DFT results

Calculations on Sr₃Nb₂VO₉ (P3̄m1) with r2SCAN+U yield a G of 96.6 GPa, a Young's modulus of elasticity of 241 GPa, a negative ratio of transverse to axial strain of 0.25, a ρ_calc of 5.55 g cm⁻³, an inverse volume compressibility of 159 GPa and an A^U of 0.15. With r2SCAN meta-GGA, we obtain for Mo₆AlSn (Pm3̄) a shortest Mo–Mo distance of 2.45 Å, a shortest Mo–Al distance of 2.80 Å and a shortest Mo–Sn distance of 2.82 Å. With r2SCAN+rVV10, we obtain for Bi (Pmmn) a hyperbolic spectral bandwidth Δ(ħω) of 0.08 eV and a ⟨ε2^inter⟩ (800–2500 nm) of 69. With r2SCAN meta-GGA, we obtain for La2Rh2Sn (C2/c) a stiffness matrix element C46 of 3.3 GPa. Calculations on K3SiH7 (C2/m) with r2SCAN meta-GGA yield a shortest Si–H distance of 1.60 Å and a shortest K–H distance of 2.57 Å. With HSE06 hybrid DFT, we obtain for K₂TlAsBr₆ (R3) a computed smallest direct gap of 2.21 eV, a computed E_gap with SO coupling of 1.84 eV and a computed Eg^dir (with SOC) of 1.84 eV. With r2SCAN+U+rVV10, we obtain for HgInVI₆ (P312) a cell volume per atom of 36.5 Å³/atom. Calculations on La5AuGa4 (P4/mmm) with r2SCAN meta-GGA yield a mean Bader effective charge QB of La of 1.26 e, a mean Bader effective charge QB of Au of -1.43 e and a mean Bader effective charge QB of Ga of -1.21 e. Calculations on Y3RhCu2 (P4/mmm) with r2SCAN meta-GGA yield a rhodium electric field gradient (Vzz) of -1.41 ×10²¹ V/m², an asymmetry parameter of the electric field gradient at Rh of 0.00, a copper electric field gradient (Vzz) of 0.41 ×10²¹ V/m², an asymmetry parameter of the electric field gradient at Cu of 0.00, an absolute value of eQV_zz/h at the copper nucleus of 2.19 MHz and a highest Cu NQR frequency of 1.09 MHz. Calculations on Y₁₂Ni₆Pd (Im3̄) with r2SCAN meta-GGA yield a cell volume per atom of 23.6 Å³/atom. Calculations on Cd₂RhF₈ (C2/m) with r2SCAN shifted to the HSE06 gap yield a computed absorption onset relative to the band gap of 0.05 eV, a direct optical absorption onset E_onset at 10 μm⁻¹ of 2.40 eV, an α at 589 nm (direct transitions only) of 0.00 per μm and an ideal solar cell efficiency for a 0.5 μm thick absorber with direct absorption only of 7.8 %. Calculations on Cs₂(SH)Cl (P4/nmm) with r2SCAN+rVV10 yield a heat of formation of -1.51 eV atom⁻¹. Calculations on ScPd₂Ge (Cmcm) with r2SCAN meta-GGA yield a ⟨ε2^inter⟩ (800–2500 nm) of 30. Calculations on Ba3Ag4Al7 (C2/m) with r2SCAN meta-GGA yield an occupation n_5p per Ba atom of 6.0, a centroid of the occupied Ba 5p PDOS (EF = 0) of -13.79 eV, an occupation n_4d per Ag atom of 9.8, a centroid of the occupied Ag 4d PDOS (EF = 0) of -5.53 eV, an occupation n_3p per Al atom of 2.5 and a centroid of the occupied Al 3p PDOS (EF = 0) of -2.81 eV. With r2SCAN meta-GGA, we obtain for RbGdMo₂O₈ (P3̄m1) a μ0M of 0.34 T. Calculations on YCr2Al20 (Fd-3m) with r2SCAN meta-GGA yield a mean Bader effective charge QB of Y of 1.47 e, a mean Bader effective charge QB of Cr of -1.59 e and a mean Bader effective charge QB of Al of 0.09 e. Calculations on InPS₄ (I4̄) with r2SCAN meta-GGA yield an occupation n_5s per In atom of 1.0, a band center ε_5s − E_VBM of occupied In states of -6.05 eV, an occupation n_5p per In atom of 1.5, an occupation n_3p per P atom of 2.8, an occupation n_3p per S atom of 4.5 and a band center ε_3p − E_VBM of occupied S states of -2.26 eV. Calculations on BiCoIrO₆ (P4₂nm) with r2SCAN+U yield a pressure derivative of the band gap of 35.2 meV/GPa, a computed V(dE_g/dV) of -5.71 eV, a relative change in magnetic moment per unit volumetric strain, (dM/M)/(dV/V) of 0.40 and an inverse volume compressibility of 162 GPa. Calculations on CuCoMnSe₃ (P2₁/m) with r2SCAN+rVV10 yield a mean Bader effective charge QB of Cu of 0.37 e, a mean Bader effective charge QB of Co of 0.46 e, a mean Bader effective charge QB of Mn of 1.04 e and a mean Bader effective charge QB of Se of -0.63 e. Calculations on Sr2Rh4IrSn3 (P-4m2) with r2SCAN meta-GGA yield a reflectance at 450 nm of 47 %, a reflectance at 550 nm of 52 %, a reflectance at 633 nm of 56 % and a reflectance at 650 nm of 57 %. Calculations on KIr(HF₂)F₄ (P1) with r2SCAN meta-GGA yield an occupation n_2p per F atom of 5.6 and a band center ε_2p − E_VBM of occupied F states of -4.65 eV. Calculations on ZrPd₂Pt₅ (Fmmm) with r2SCAN meta-GGA yield an ε″ (interband, 3 eV) of 12 and an ε″ (interband, 5 eV) of 7.7. With r2SCAN meta-GGA, we obtain for Cu₅Te₂Se₂ (C2/m) a reflectance at 450 nm of 23 %, a reflectance at 550 nm of 18 %, a reflectance at 633 nm of 39 % and a reflectance at 650 nm of 42 %. Calculations on Y₃MoO₆ (R3̄) with r2SCAN+U yield a stiffness matrix element C15 of 3.0 GPa.